Simulation summary

Within HSE06-D3(BJ)//r2SCAN+rVV10, the etch step (*O)3Si(OH) + HCOOH(g) → (*O)2Si(OCHO)(OH) + *OH (HCOOH breaking the Si-O back bond) on single-silanol-terminated (101) surface of α-cristobalite SiO₂ with a hydroxyl density of 4.9 nm⁻² (1.63 nm² surface cell) (remark: r2SCAN+rVV10 missed its lab check on barriers) is found to have an activation energy from the adsorbed state of 1.70 eV, a relative TS energy (separated reactants = 0) of 0.87 eV, an energy barrier for the reverse reaction of 0.16 eV and an effective barrier (largest energy rise from an earlier to a later state along the pathway) of 1.70 eV.
Within HSE06-D3(BJ)//r2SCAN+rVV10 with a ωB97M-V cluster correction, the etch step (*Si)3Si• + SF6(g) → (*Si)3SiF + SF5(g) (the dangling bond taking F from SF6) on Si(111), with one F on each top Si atom (1.15 nm² cell) (remark: r2SCAN+rVV10 missed its lab check on barriers; semilocal DFT tends to lower or remove radicals' barriers) is found to have an activation energy from the adsorbed state of 0.75 eV, a transition-state energy vs. reactants at infinite separation of 0.58 eV, an E_TS − E_products(ads) of 2.03 eV and a highest overall barrier between any state and a later state, with the desorption step counted of 0.75 eV.